Simulation summary

formula & space group & case & method & remark & density of states N(E) averaged over approximately EF ± 0.4 eV [states/eV per atom] \\
\hline
Pd5AuCu2 & I4/mmm & Cd substituting for Cu, 25% Cd & HSE06 & - & 0.549 \\
Ca4RhAg3 & R-3m & Pd substituting for Rh, 1 in 4 & BEEF-vdW & - & 0.526 \\
NbRuGe & P6̄m2, #187 & - & vdW-DF3-opt2 & - & 0.557 \\
In₃PAs₂ & P3̄m1, #164 & neutral As self-interstitial, 24-atom host supercell & PBEsol & doubtful: a label or description may not fit the structure that was computed & 0.383 \\